formula & symmetry & theory & V/N [A^3/atom] \\
\hline
Sr$_{7}$SiN$_{6}$ & Pbcn, no. 60 & r²SCAN & 18.3 \\
C$_{18}$H$_{11}$N$_{3}$O$_{2}$ & P1, no. 1 & r2SCAN+rVV10 & 10.2 \\
CaLa3Pd8 & R3m & r²SCAN & 19.7 \\
InAuSr & P-6m2, no. 187 & r²SCAN & 27.7 \\